Crystal; Symmetry; Case; Functional; Remark; Result
the transition state for diffusion of B into the Sc-terminated ScSi(010) surface; -; axes c < a < b, 1.7 B atoms/nm², between its most stable site up to 2.15 Å deep and that 2.15 to 4.3 Å deep; rev-vdW-DF2; "run without spin, though it may be magnetic; the saddle leads to a state with a displaced host atom"; "h_B above the clean-surface top atomic plane -2.27 Å; nearest B–Si separation 1.92 Å; nearest B–Sc separation 2.24 Å; net Bader charge of B -1.98 e"
HfZrO₄; Pc, #7; C_O–Y_Zr, polar orthorhombic phase, Hf and Zr in alternate (001) planes, charge +1, at a 3-fold site of O, C1 symmetry, local vibrational mode: the only one; RPBE at r2SCAN's lattice; its lab check passed, but had no case like this; mode frequency (harmonic) 900 cm^-1
Al3≡N• dangling bond near the Al₂O₃/Al₀.₂₅Ga₀.₇₅N(0001) interface; -; 1.1 Å into the Al0.25Ga0.75N from interface 2, the N face, (000-1), of Al0.25Ga0.75N against Al2O3, total charge 0, reaction: N-H → bare N + H on a nearby anion; HSE06; "one path at one site in one model; not checked against measurements"; "energy barrier from the initial state to the transition state 1.60 eV; reverse barrier 0.39 eV; reaction energy (negative = exothermic) 1.21 eV"
cubic MgO; Fm3̄m, #225; Os_Mg, charge +1, spin 1/2, about D4h symmetry, nucleus: Os with 6 O at 2.07 to 2.14 Å, part of the defect and with the most spin; r2SCAN on HSE06 geometries; "transition-metal guests' couplings missed their lab check; the orbital term is left out, and may be large; the isotropic part lacks core polarization; in a test radical the isotropic part was over 25% off the all-electron value"; ¹⁸⁹Os hyperfine anisotropy (A_∥ − A_iso)/2 -76.4 MHz
3C-SiC; F4̄3m, #216; Zn_Si, 3C polytype, charge -1, spin 1/2, about C3v symmetry, nucleus: Si with 4 C at 1.86 to 1.90 Å, 1.86 Å from the atom with the most spin, mean of 3 alike; PBEsol on HSE06 geometries; the isotropic part lacks core polarization; "²⁹Si isotropic hyperfine coupling constant 15.9 MHz; silicon-29 dipolar hyperfine coupling constant (A∥ − A_iso)/2 0.16 MHz"
boron adatom on aluminum (111); -; -; r2SCAN+rVV10; "this method missed its lab check on barriers; the adatom is metastable, as it's lower once it enters or rearranges the surface; it may sink or react before it hops"; E_d (hopping, easiest direction) 0.346 eV
reaction HOCl + SiH(GeH₃)₃ → HCl + SiH(GeH₃)₂(OGeH₃) in aqueous solution; -; un-ionized molecules at 1 M in pure water, without explicit solvation; ωB97M-V/C-PCM//B3LYP-D4; checked against only a few measurements; change in Gibbs energy on reaction at 25 °C -323.5 kJ mol⁻¹
the reaction RuCl2(CO)3* → RuCl2(CO)2* + CO* on Ru(0001) precovered with 7.9 CO per nm²; -; 1.02 nm² cell; harmonic transition-state theory on r2SCAN+rVV10//rev-vdW-DF2; "the same calculation in rev-vdW-DF2 missed its lab check on clean surfaces' barriers; may be too fast, as any rise to the separated fragments isn't counted"; "200 °C forward rate constant, log10(k/s⁻¹) 8.9; 300 °C forward rate constant, log10(k/s⁻¹) 9.6; 400 °C forward rate constant, log10(k/s⁻¹) 10.0; log10(s_r) at 300 °C, with s_r the reactive sticking coefficient without blocking by the layer 0.0"